{"compound": "Pca2₁ ZrO2 with 3.12% Ca on cation sites, compensated by vacancies on 1.56% of O sites", "system": "(001) film, +1% biaxial strain, Zr31CaO63 SQS cell, homogeneous polarization switching with polar and spacer layers interchanged", "method": "r2SCAN+rVV10", "remark": "this method missed its lab check; real films switch at far lower fields", "intrinsic coercive field from the path's steepest slope (forward) [MV/cm]": 7.6, "intrinsic coercive field from the path's steepest slope (backward) [MV/cm]": 6.7}
{"compound": "monoclinic HfO2", "space_group": "P21/c", "system": "Al on Hf's site next to a vacancy of O, charge +1, on the O site with 3 Hf at 2.04 to 2.14 Å, atom: Hf with 6 O at 2.02 to 2.20 Å, 2.3 Å from the defect", "method": "r²SCAN", "Bader charge of Hf (ground state) [e]": 2.59, "change in the Bader charge of Hf (from the perfect crystal) [e]": -0.06}
{"compound": "Σ11 (113)[1-10] symmetric tilt grain boundary in rock-salt TiC", "method": "r²SCAN", "radius of the largest interstitial hole, to the nearest nucleus [Å]": 1.92}
{"compound": "gaseous Mn(MeCp)(CO)2⁺", "system": "quartet, cation of: dicarbonyl(methylcyclopentadienyl)manganese", "method": "PBE0-D3(BJ)//ωB97X-D3(BJ)", "electronic energy of the sextet relative to the quartet [eV]": 0.32}